According to rigid-ion Morse (force field), cubic O$_{4}$Sc$_{2}$Zn (space group Fd-3m) has a v$_{L}$ (polycrystal) of 7.821 km/s, a polycrystalline shear wave velocity of 4.154 km/s and a θ$_{D}$ from elastic constants of 606.3 K. At the PBE level, Hf substituting for Ta (Hf$_\text{Ta}$) in rhombohedral ordered LiTa$_{0.5}$Nb$_{0.5}$O$_{3}$ (space group R3) (1 of 4 replaced) shows a calculated widest DOS gap near the Fermi level E$_{F}$ of 3.413 eV and a calculated gap between the highest occupied and lowest unoccupied levels of 0.000 eV. At the LDA level, tetragonal GePb$_{3}$Se$_{4}$ (space group I4/mmm) shows a formation energy of -0.41 eV per atom. According to SevenNet-l3i5+D3(BJ) (machine-learned potential), monoclinic I$_{4}$PbSn (space group P2/m) has an energy relative to the composition-weighted average of PbI$_{2}$ and SnI$_{2}$ in their P-3m1 forms of 0.942 meV per atom. At the AM05 level, orthorhombic ordered In$_{0.75}$Al$_{0.25}$Sb$_{0.125}$As$_{0.875}$ (space group Amm2) (remark: doubtful: so small a gap may close between the k-points) shows a calculated bandgap of 0.08 eV. At the LDA level, N substituting for O (N$_\text{O}$) (next to 3 Mg and 1 Ti) in tetragonal Mg$_{2}$O$_{4}$Ti (1 of 16 replaced) shows a cell parameter a of 5.940 angstrom, a lattice parameter c of 8.322 angstrom, an avg. dopant–NN distance (4 neighbors) of 2.055 angstrom and a change in cell volume per atom of 0.907 %. At the PBEsol level, a neutral native N interstitial (N$_\text{i}$) in phenacite-type Ge$_{3}$N$_{4}$ (supercell size: 28 atoms, chemical potential limit: Ge-rich) shows a formation enthalpy of 4.33 eV. According to PBEsol, the (11-20) surface of CSi3 (space group R3m) (8.2 Å film) has a γ$_{surf}$ of 1.03 J m⁻². At the PBE level, triclinic LiNa$_{2}$Ni$_{3}$O$_{6}$ (001) (space group P-1) (film thickness 6.2 Å) shows a maximum site-projected spin moment of 0.731 μB. At the PBE level, a neutral Sr-site vacancy (V$_\text{Sr}$) in tausonite (O$_{3}$SrTi) (40-atom supercell, elemental reference states) shows a formation enthalpy of 8.31 eV. According to RPBE, a sheet of NbSe2 (space group P63/mmc) (3 layers) has an electronic DOS in a window of about ±0.2 eV centered on the Fermi energy of 0.877 states/eV per atom. At the PBE+D3(BJ) level, the (11-20) surface of Ga2AlSbAs2 (space group P3m1) (8.2 Å film) shows a conduction band minimum below the vacuum level of 4.05 eV. According to PBE, trigonal ordered MgS$_{0.5}$Se$_{0.5}$ (space group P3m1) has a volume per atom of 24.9 A^3/atom. According to MACE-MPA-0 (machine-learned potential), orthorhombic NbW$_{4}$ (010) (space group Fmmm) (film thickness 9.0 Å) has a γ$_{surf}$ of 3.07 J m⁻². At the PBEsol level, the (100) surface of CoNiAl2 (space group P21) (9.1 Å film) shows an electronic DOS in a window of about ±0.2 eV centered on the Fermi energy of 0.601 states/eV per atom. According to PBEsol, the (100) surface of Fe4Co (space group C2/m) (3.5 Å film) (remark: doubtful) has an average nearest-neighbor distance ⟨d$_{NN}$⟩ of 2.260 angstrom, a slab thickness d between the centres of the outermost atoms of 2.481 angstrom and a minimum interatomic distance of 2.238 angstrom.